1. Cl-doped asymmetric Σ75 (3 -4 0)/(2 -11 10) grain boundary (52.2°) in CsCl-type RuAl, lowest-energy decoration found, 3.0 solute atoms per nm²: DFT (r2SCAN) (remark: not checked against measurements; the solute changed the boundary's structure; counted from an added atom in the bulk, though it's lower there on a host's site; a lower structure may exist) segregation energy from an interstitial site in bulk RuAl (negative if bound) (mean per solute atom) -4.64 eV